DFT results

GGA-PBEsol run on half-Heusler BiFeNb (remark: without LO-TO splitting) finished: highest-frequency Γ mode without LO–TO splitting = 250 cm^-1
HSE06 hybrid DFT run on AlIn3Sb3As [Pmm2, no. 25] (remark: without LO-TO splitting) finished: highest-frequency Γ mode without LO–TO splitting = 318 cm^-1
r2SCAN meta-GGA run on GaS [Pnnm], +1% uniaxial strain along [100] (remark: without LO-TO splitting) finished: highest-frequency Γ mode without LO–TO splitting = 399 cm^-1 [observed: unstrained GaS (β, P63/mmc): highest zone-centre phonon = 357.6 cm⁻¹ (298 K, A1g mode, Raman)]
HSE12s run on β-ZrSi [Cmcm, no. 63] (remark: without LO-TO splitting) finished: highest-frequency Γ mode without LO–TO splitting = 407 cm^-1
SevenNet-l3i5 (machine-learned potential) run on NbScSr2O6 [R-3, no. 148] (remark: without LO-TO splitting) finished: highest-frequency Γ mode without LO–TO splitting = 783 cm^-1
HSE06 hybrid DFT run on W3Nb2 [R-3m, no. 166] (remark: without LO-TO splitting) finished: highest-frequency Γ mode without LO–TO splitting = 264 cm^-1
r2SCAN meta-GGA run on paramontroseite VO2 [Pnma] (remark: without LO-TO splitting) finished: highest-frequency Γ mode without LO–TO splitting = 611 cm^-1 [observed: VO2 (low-temperature phase, P21/c): highest zone-centre phonon = 710 cm⁻¹ (infrared-active, E perpendicular to a_m, infrared spectroscopy)]
SevenNet-0+D3(BJ) (machine-learned potential) run on Sr2CAs2ClBr [Cm, no. 8], -1.5% uniaxial strain along [010] (remark: doubtful: it relaxed to a cell whose proportions differ from the given one's by over 8%; without LO-TO splitting) finished: highest-frequency Γ mode without LO–TO splitting = 1058 cm^-1
GGA-PBEsol run on In3NAs2 [P3m1, no. 156], +1% biaxial strain in the (10-10) plane (remark: without LO-TO splitting) finished: highest-frequency Γ mode without LO–TO splitting = 477 cm^-1
PET-MAD-S 1.6 (machine-learned potential) run on Zr2ScN3 [Immm, no. 71] (remark: without LO-TO splitting) finished: highest-frequency Γ mode without LO–TO splitting = 507 cm^-1
HSE03 run on YRu [P63/mmc] (remark: without LO-TO splitting) finished: highest-frequency Γ mode without LO–TO splitting = 328 cm^-1
PET-OMat-S (machine-learned potential) run on MoNiSn [P63/mmc] (remark: without LO-TO splitting) finished: highest-frequency Γ mode without LO–TO splitting = 224 cm^-1